triclinic Sc₄V₃FeO₁₂ (P-1) / GAM (remark: doubtful: it includes the strain energy of another functional's geometry) / ΔE_mix vs. Pnma ScVO₃ and Pnma ScFeO₃ -1.734 meV atom⁻¹
Sc2VFeO6 (P21/c) / HSE06 (remark: doubtful: it includes the strain energy of another functional's geometry) / ΔE_mix vs. Pnma ScVO₃ and Pnma ScFeO₃ -1.696 meV atom⁻¹